Compound & Symmetry & System & Method & Remark & Result \\
\hline
*Ir(CH$_{2}$CHCH$_{2}$)$_{3}$ → *Ir(CH$_{2}$CHCH$_{2}$)$_{2}$(CH$_{2}$CHCH) + *H on NH*-precovered Ir(111), 5.6 NH* nm⁻² & - & in-plane cell area 1.61 nm² & rev-vdW-DF2 & this method missed its lab check on clean surfaces' barriers; the layer has a lower arrangement that the search missed; the search may have missed a lower arrangement of the layer; the clean surface was searched harder than the layer; it binds differently on the clean surface & ΔE$_{a}$,app (covered − clean), with gas-phase reference states 1.14 eV \\
ordered Hf$_{0.5}$Zr$_{0.5}$O$_{2}$ & Pc & defect pair of an oxygen interstitial and a silicon dopant on a hafnium site, polar orthorhombic phase, Hf and Zr in alternate (001) planes, charge -1, spin 1/2, about C1 symmetry, nucleus: Zr with 8 O at 2.13 to 2.45 Å, 2.29 Å from the atom with the most spin & PBEsol on HSE06 geometries & this charge is never the stable one & quadrupole interaction constant eQV_zz/h for zirconium-91 -34.0 MHz; spin-up minus spin-down electron count in the atom's Voronoi cell -0.008 electrons \\
ruthenium aluminide & Pm-3m, No. 221 & interstitial O paired with F sitting off-centre in the Ru vacancy, CsCl type structure, 108-site supercell, 2.90 Å apart, sharing no host neighbours, F beside 2 Al, O beside 2 Al & PBEsol on rescaled r2SCAN geometries & not checked against measurements; may include binding to the vacancy beside F & E$_{b}$ (positive if bound) 1.152 eV \\
a shorted capacitor of wurtzite Al0.67Sc0.33N (0001) on Pt(111) and under Ti(0001) & - & 8 cation planes thick, ordered alloy with zigzag chains of the rarer cation, fcc Pt and hcp Ti strained to fit the film, single domain, polarized toward the top interface, at the interface that the polarization points toward & r2SCAN+rVV10 & not checked against measurements; an electrode reconstructed; an interface reacted & d(outermost film cations–first electrode plane) 2.32 Å; Δz$_{buckling}$ (first electrode layer) 1.91 Å; area-normalized Bader charge of the adjacent half-electrode 18.14 e/nm²; mean N Bader charge (outermost N sites of the film) -1.93 e; z(outermost N) − z(outermost cations) in the film (z pointing outward) 3.02 Å \\
H at an interstitial site in amorphous In-Sb oxide (In:Sb = 5:1 at. ratio) & - & charge state q = -1, hydroxyl with r(O–In) = 2.15, 2.16 Å and r(H···O) = 1.59 Å to the next O & r2SCAN & a learned potential made the glass; this method's wavenumbers just missed their lab check & harmonic wavenumber of the O–H stretching mode 2816 cm-1; interatomic distance of the O–H bond 1.011 Å; H Bader charge 0.62 e \\
hafnium oxide (HfO$_{2}$) & Pca2$_{1}$ & scandium dopant on a hafnium site, N↑ − N↓ equivalent to 1 μB at q = 0 and 0 μB at q = -1 & r2SCAN & the same atoms are lower as another defect & mass-weighted lattice relaxation ΔQ between the 0 and -1 charge states 2.30 amu^½ Å; maximum atomic displacement between charge states 0 and -1 0.12 Å \\
gas-phase reaction CH3CH2N(CH3)CH3 → HN(CH3)2 + C2H4 & - & - & transition-state theory on r2SCAN-D4//PBE0-D3(BJ) with Lindemann falloff & the same calculation in ωB97M-V missed its lab check on main-group rates & log10 of the pressure-dependent rate constant in s⁻¹ at 300 °C and 100 Pa of N$_{2}$ -10.7 \\
diamond cubic silicon & - & defect pair of the chromium interstitial and a substitutional gallium atom, N↑ − N↓ equivalent to 4 μB at q = +1 and 5 μB at q = 0 & r2SCAN & such values missed their lab check & FWHM at 0 K of the luminescence from electron capture by a centre of charge +1 0.08 eV \\
a Si vacancy with added H near the interface of HfO2 on Si(001) & - & 3.1 Å into the Si from interface 1, the upper (001) face of Si against HfO2 & HISS & one site in one model; not checked against measurements & detachment energy of hydrogen as a free atom, with the charge state staying at -1 3.17 eV; detachment energy of hydrogen as a free atom, with the charge state staying at -2 2.86 eV; hydrogen binding energy referenced to the free atom for a Fermi level at the silicon conduction band edge (positive when bound) 3.10 eV \\
wurtzite gallium nitride & P6$_{3}$mc & defect pair of a cadmium dopant on a gallium site and a calcium dopant on a gallium site, charge -1, spin 1/2, about Cs symmetry, nucleus: Ga with 4 N at 1.90 to 1.96 Å, 3.55 Å from the atom with the most spin, mean of 2 alike & HSE06 & the isotropic part lacks core polarization & ⁶⁹Ga A-tensor eigenvalue of least magnitude -8.23 MHz; gallium-69 hyperfine parameter along the principal axis of second-strongest coupling -9.23 MHz; principal value of A(⁶⁹Ga) with the greatest magnitude -9.40 MHz \\
bare W(110) surface & - & surface W atom (bonded to 10 W, and to C of the adsorbate; 0.1 Å below the adsorbate-free surface's top heavy atom; one of 2 alike) beside intact adsorbed RuCpEt(CO)2, coverage 0.88 × 10¹⁴ cm⁻² & r2SCAN on r2SCAN+rVV10 geometries & - & atoms-in-molecules (AIM) charge on W in the ground state 0.27 e; Q$_{Bader}$ of W (final state, incl. core-hole charge) -0.35 e; range of initial-state W 4f7/2 core-level shifts among like atoms (max − min) 0.23 eV \\
polar Pca2_1 Hf$_{0.5}$Zr$_{0.5}$O$_{2}$(001) slab between the (110) faces of two tungsten electrodes shorted together & - & 8 cation planes thick, ordered alloy, bcc W strained to fit the film, abrupt single-domain model, polarization counted from cubic fluorite, with 1/2 O added and 1/2 H added for each outermost cation at its top interface, at the bottom electrode & RPBE on r2SCAN+rVV10 geometries & the same calculation in r2SCAN+rVV10 missed its lab check; includes any change in the interface's bonding & electron barrier change ΔΦ$_{n}$ upon polarization switching (away from the electrode minus toward it) -0.46 eV \\
monoclinic gallium oxide & - & defect pair of a zirconium dopant on a gallium site and a zinc dopant on a gallium site, most stable geometry for each charge state & DD-r2SCAN & not checked against measurements & lowest eigenvalue of the elastic dipole tensor in charge state 0 (positive for lattice expansion) 13.9 eV; intermediate principal elastic dipole component, charge 0 (sign convention: positive = expansive) 15.7 eV; largest eigenvalue of the defect force-dipole tensor at charge 0 (positive when the defect expands the lattice) 15.8 eV \\
alpha-quartz silica & - & defect pair of a sulfur dopant on an oxygen site and a nitrogen dopant on an oxygen site, most stable geometry for each charge state & HSE06 & its two charges lie on unlike sites or axes; not checked against measurements & donor level (+/0) above E$_{v}$ 2.96 eV; d(E$_{T}$ − E$_{V}$)/dp, +1/0 level 205 meV/GPa; linear pressure coefficient of E$_{CBM}$ − ε(+1/0) -100 meV/GPa \\
amorphous In-Ga-Zn oxide (In:Ga:Zn = 2:1:3) & - & O atom (bonded to 2 Ga and 2 Zn; 3.49 Å from the defect) at interstitial H (charge -1; as a hydroxyl; nearest metals Zn at 2.5 Å, Zn at 2.6 Å, Zn at 2.6 Å, Ga at 2.7 Å and In at 2.7 Å) & HSE06 on r2SCAN geometries & such values missed their lab check; a learned potential made the glass; it may ionize in a larger cell; metals trap two of the electrons, and in HSE06 such forms are almost never as stable as charge +1 & NQCC C_Q for ¹⁷O -1.29 MHz \\
polar orthorhombic (Pca21) HfO$_{2}$ with Ag on 6.25% of the cation sites and compensating vacancies on 4.69% of the O sites & - & fully relaxed, single Hf$_{30}$Ag$_{2}$O$_{61}$ SQS & LDA & not checked against measurements & a-axis length 5.166 Å; b-axis length 4.983 Å; cell parameter c 5.036 Å \\